Simulation summary

rhombohedral Bi₂MgTiO₆ (R3) was studied in HSE06 hybrid DFT, where its computed minimum vertical gap between the valence and conduction bands equals 3.96 eV.
Within r2SCAN meta-GGA, the tetragonal Pd₇In(001) surface (I4/mmm) is found to have a surface energy σ of 1.6 J m-2.
Within r2SCANh, monoclinic Ti₃SnO₈ (P2) is found to have a computed minimum vertical gap between the valence and conduction bands of 3.92 eV, a bandgap calculated with spin–orbit coupling (SOC) of 3.77 eV, a mass per unit volume of 5.12 g cm⁻³ and a decomposition energy (negative if stable) of 24 meV/atom.
Within r2SCAN meta-GGA, monoclinic AuSn₇Ge₁₆O₄₈ (C2) (remark: the magnetic order is undecided) is found to have a magnetization M of 0.0 μ_B/atom.
Within r2SCAN meta-GGA, a neutral O vacancy in Sr2Zr7O16 (R-3) (O-rich) is found to have a formation enthalpy of 6.1 eV.
Within r2SCAN meta-GGA, CaZr3O (Cmcm) is found to have a formation enthalpy of -1.0 eV per atom.
Within r2SCAN+rVV10, chalcopyrite LiInTe₂ (I-42d) (no spin) is found to have a formation enthalpy of -0.7 eV per atom.
Within r2SCAN meta-GGA, the orthorhombic ordered Zr₀.₇₅Ti₀.₂₅C(010) surface (Cmmm) is found to have a surface energy σ of 1.7 J m-2.
hexagonal ScAgGe (P-62m) was studied in r2SCAN meta-GGA, where its magnetization M equals 0.0 μ_B/atom.
PbSb2O6-type CaSb₂O₆ (P-31m) was studied in r2SCAN+rVV10, where its bulk modulus K equals 115 GPa.
monoclinic MgTeO₄ (P2₁/c) (element: O) was studied in r2SCAN meta-GGA, where its average screening-induced shift of the oxygen 1s level equals 1.90 eV.
orthorhombic TiGeSi (Cmcm) (compare: mixture) was studied in RPBE against the same mixture relaxed again, where its ΔE_RPBE vs. competing-phase mixture equals 49 meV/atom.
ilmenite-type MnSnO₃ was studied in r2SCAN meta-GGA, where its modulus of elasticity in shear equals 54 GPa and its Young's modulus of elasticity equals 145 GPa.
Within HSE06 hybrid DFT, tetragonal Ag₂BeSiTe₄ (I-4) is found to have a computed minimum vertical gap between the valence and conduction bands of 1.82 eV and a bandgap calculated with spin–orbit coupling (SOC) of 1.50 eV.
triclinic Ag₂HgGeSe₂S₂ (P1) was studied in r2SCAN+rVV10, where its formation enthalpy equals -0.3 eV per atom.
Within r2SCAN meta-GGA, trigonal Sc₂MgCu₃ (P-3m1) is found to have a magnetization M of 0.0 μ_B/atom.
Within optB86b-vdW, DyClF2 (P21/m) is found to have a formation enthalpy of -3.7 eV per atom.
Within r2SCAN meta-GGA, tetragonal NiGa₅ (I4/mcm) is found to have a mass per unit volume of 7.15 g cm⁻³, a decomposition energy (negative if stable) of 35 meV/atom, a cohesive energy of 3.29 eV per atom and a DOS at EF of 0.21 per eV per atom.
The hydrogen interstitial in hexagonal La₂PdSb₂ (P6₃mc) was studied in r2SCAN+rVV10, where its binding energy (BE) of one additional H atom equals -0.17 eV, its volume occupied by a single inserted H atom equals 0.4 Å³ and its change in the cell's net magnetic moment due to a single hydrogen interstitial equals 0.00 μ_B.
Within r2SCAN+rVV10, the rhombohedral SrIr(0001) surface (R-3m) is found to have a work function of 2.8 eV.
Within r2SCAN meta-GGA, orthorhombic NiRh₄Ge₂ (Pnma) is found to have a magnetization M of 0.0 μ_B/atom.
Within r2SCAN meta-GGA, tetragonal TcBe₃ (P4/mmm) (no spin) is found to have a formation enthalpy of -0.3 eV per atom.
Within DFT (PBEsol), cubic YSc₃O₆ (Ia-3) is found to have an average volume per atom of 12 A^3/atom.
Within r2SCAN+rVV10, the cubic AgAl₅O₈(100) surface (F-43m) is found to have a surface energy σ of 1.0 J m-2.